DFT results

According to PBEsol, AlGa3N3P (010) in Cm (8.3 Å thick) has a surface energy of 0.89 J/m2.
According to PBEsol, the (11-20) surface of Al2NP in P3m1 (3.5 Å film) has a surface energy of 0.49 J/m2.